Compound  Space group  System  Method  Remark  Result
orthorhombic barium tin telluride (BaSn₂Te₃)  Pmc2₁  neutral Te self-interstitial, 24 atoms per supercell  MS1  -  calculated widest band gap in the vicinity of the Fermi level 0.514 eV; calculated gap between the highest occupied and lowest unoccupied levels 0.514 eV
trigonal Ba₂SH₂  P3̄m1  Sb-on-S substitution, substitution level 1/6  SCAN  -  total spin moment per cell 1 μB; largest atomic spin magnetic moment 0.291 μB
monoclinic Mg₃Ga₂GeO₈  Cm  -  HSE06  -  cell parameter a 16.86 Å; lattice constant b 3.168 Å; cell length c 5.605 Å
tetragonal copper manganese gallium selenide (Cu₂MnGaSe₄)  I4̄2m  Ge-on-Ga substitution, substitution level 1/4  PBEsol+DMFT  -  largest long-lived d-shell local moment in the paramagnetic state 4.291 μB; maximum equal-time d-shell moment 4.358 μB
W2Pt3Pd  Pmm2  (110) surface, 6.8 Å film  mBEEF  -  WF 5.35 eV
chalcopyrite CuGaSe₂(110)  -  d_slab = 5.9 Å  LDA+U  doubtful: it includes the strain energy of another functional's geometry  specific surface energy 0.56 J/m^2
tetragonal CaFe₂SiP(100)  I4mm  d_slab = 3.9 Å  PBEsol+DMFT  -  calculated band gap 0.00 eV
trigonal cesium technetium fluoride (Cs₂TcF₆)  P3̄m1  neutral F self-interstitial, 27 atoms per supercell  TM  -  D(E) averaged from about 0.4 eV below to about 0.4 eV above E_F 0.797 states/eV per atom
TiIrPt  P63/mmc  (10-10) surface, 11.3 Å film  vdW-DF3-opt2  -  WF 4.12 eV
tetragonal ordered La₃Sn₀.₅Ge₀.₅  P4/mmm  neutral vacant Ge site, 32 atoms per supercell  r²SCAN+SOC  -  D(E) averaged from about 0.4 eV below to about 0.4 eV above E_F 1.180 states/eV per atom
rhombohedral zirconium tantalum tungsten carbide (ZrTa₂WC₄)  R3m  (112̄0) slab, d_slab = 4.7 Å  HSE03  -  calculated band gap 0.00 eV
monoclinic Ta₃Nb₈ intermetallic  C2/m  (001) slab, d_slab = 18.6 Å  GGA-PBEsol  -  specific surface energy 2.77 J/m^2
monoclinic Pd₄AuSn intermetallic  C2/m  -  PET-MAD-S 1.6 (machine-learned potential)  -  formation enthalpy -0.34 eV per atom
monoclinic RhPt₂Sn₄ intermetallic  C2/m  -  r²SCAN  -  cell length c 9.737 Å; crystallographic density D_x 10.99 g/cc; average distance from each atom to its closest neighbor 2.690 Å; mean interatomic distance between tin and its 6 nearest neighbouring atoms 2.821 Å
tetragonal ordered CdS₀.₄Se₀.₆  I4̄m2  -  r²SCAN  -  formation enthalpy -0.78 eV per atom
ordered GaP₀.₅As₀.₅  -  (010) thin film, ~14 Å thick ({11-20} of the parent hexagonal lattice), outermost As replaced by Sb  HSE06  -  VBM depth below vacuum 5.16 eV
Mg2ZnS2Se  Cmc21  (100) surface, 17.9 Å film  LDA  -  VBM depth below vacuum 6.12 eV
Ba4Cu8Te5Se3  Pm  -  r²SCAN  doubtful: it includes the strain energy of another functional's geometry  formation enthalpy -0.93 eV per atom
tetragonal rhodium silicide (Rh₃Si)  I4/mcm  Al-on-Si substitution, substitution level 1/8  r²SCAN+SOC  -  D(E) averaged from about 0.4 eV below to about 0.4 eV above E_F 0.827 states/eV per atom
hexagonal hafnium vanadium germanide (HfV₆Ge₆)  P6/mmm  (101̄1) slab, d_slab = 7.8 Å  r²SCAN  -  specific surface energy 1.97 J/m^2
Zr2N2O  C2/m  (010) surface, 8.5 Å film  HSE12s  -  conduction band minimum below the vacuum level 2.63 eV
Ba2La2NiTe2O12  R-3  neutral Ba vacancy, 38-atom cell, from the pure elements  r²SCAN+rVV10  doubtful: it includes the strain energy of another functional's geometry  formation energy E_f 10.47 eV
orthorhombic niobium silicide (Nb₅Si₃)  Fmmm  Sb-on-Si substitution (site 3 of 3), substitution level 1/12  r²SCAN  -  cell parameter a 9.365 Å; lattice constant b 9.399 Å; cell length c 11.93 Å; average distance from the dopant site to its 9 nearest neighbors 2.712 Å; lattice volume change on a per-atom basis 1.923 %
triclinic magnesium zinc lead sulfide (MgZnPb₆S₈)  P1̄  -  PET-OMAD-S (machine-learned potential)  -  Debye temperature from elastic wave velocities 206.3 K
monoclinic Mg₂GeSiO₆(010)  P2₁/c  d_slab = 5.0 Å  HSE06  -  conduction band minimum below the vacuum level 2.69 eV
rhombohedral indium selenide (In₃Se₂)  R3̄m  -  HSE06  -  calculated band gap 0.00 eV
hexagonal niobium cobalt germanide (Nb₂Co₃Ge)  P6₃/mmc  (101̄0) slab, d_slab = 4.2 Å  PET-OMat-S (machine-learned potential)  -  specific surface energy 2.52 J/m^2
orthorhombic TiNb₂Mo₃ intermetallic  Amm2  (010) slab, d_slab = 6.8 Å  r²SCAN+D3(BJ)  -  specific surface energy 3.08 J/m^2
trigonal hafnium palladium telluride (HfPd₂Te₆)  P3̄m1  Pt-on-Pd substitution, substitution level 1/8  TM  -  D(E) averaged from about 0.4 eV below to about 0.4 eV above E_F 0.476 states/eV per atom
LaZnAl  Pnma  neutral O interstitial, 24-atom cell  vdW-DF3-opt1  -  D(E) averaged from about 0.4 eV below to about 0.4 eV above E_F 0.541 states/eV per atom
rhombohedral barium magnesium gold silicide (Ba₂MgAu₆Si)  R3̄m  (101̄0) slab, d_slab = 7.8 Å  HSE06  -  calculated band gap 0.00 eV
monoclinic Ge₃Si₂C  Cm  -  PET-OMAD-S (machine-learned potential)  -  formation enthalpy 0.23 eV per atom